First-principles data

Calculations on Hf2 K1 N4 Ti1 (Pm) with r2SCAN yield an E_f of -1.6 eV per atom.
With r2SCAN, we obtain for Hg1 Os1 Ta2 (P4/nmm) an E_f of -0.1 eV per atom.
With r2SCAN, we obtain for F1 Mo3 O35 Sc17 Tc1 (P1) an E_f of -3.4 eV per atom.
Calculations on Ag4 Cd2 Pb1 S8 Sn1 (P-4) with r2SCAN+rVV10 yield an E_f of -0.4 eV per atom.
With r2SCAN+U, we obtain for Mo2 O6 W1 (I4/m) an E_f of -2.0 eV per atom.
With r2SCAN, we obtain for Cs1 Ga1 Te2 (I4/mcm) an E_f of -0.9 eV per atom.
Calculations on C1 Cl2 Zr2 (P-3m1) with r2SCAN yield an E_f of -1.7 eV per atom.
Calculations on Br6 Cu2 Re1 (P-3) with r2SCAN+rVV10 yield an E_f of -0.4 eV per atom.